DFT results

formula  space group  case  theory  remark  electron work function [eV]
RhCoAl2  P4/mmm  (110) surface, 8.3 Å slab  DFT-PBE  -  4.84
La2Pd4CdPb  P-3m1  (10-10) surface, 12.1 Å slab  DFT-PBEsol  -  3.38
mohite (dicopper tin trisulfide)  -  (010) surface, 5.7 Å slab  DFT-PBEsol  doubtful  4.95
CoNiCu  -  (100) film, about 12 Å thick ({0001} on the underlying hexagonal axes), with Ru for the outermost Co  DFT-r2SCAN  -  5.39
tin ditelluride (SnTe2)  Pa-3  (001) surface, 11.2 Å slab  DFT (LDA)  doubtful  4.37
La3SiI5  P-1  (100) surface, 7.8 Å film  DFT-r2SCAN  doubtful  3.22
half-Heusler LiInSn  -  (110) surface, 7.1 Å slab  DFT-PBE  -  3.90
SrAu2  P6/mmm  (11-20) surface, 4.8 Å slab  DFT-PBE  -  4.40
Ni2GeSi  Pmc21  (010) surface, 5.7 Å film  DFT (LDA)  -  4.71
PtNi3Al4  Cmmm  (100) surface, 5.8 Å slab  DFT-PBEsol  -  4.16
half-Heusler ScAuSn  F-43m  (110) surface, 6.9 Å slab  DFT-HSE06  -  4.35
TaNbC2  R-3m  (010) surface, 7.9 Å slab  DFT-PBEsol  -  3.99
TiRuGe  -  (001)-oriented slab, slab thickness of about 12 Å, surface indexed in the ordered cell  DFT-PBE  -  3.84
HfTiSe4  C2/m  two-dimensional crystal, thickness 1 layer  DFT-PBEsol  -  5.28
NiIBr  R3m  two-dimensional crystal, 2-layer-thick film  rev-vdW-DF2  doubtful  5.00
HfTaC2  R-3m  (10-10) surface, 5.5 Å slab  DFT-PBE  -  4.18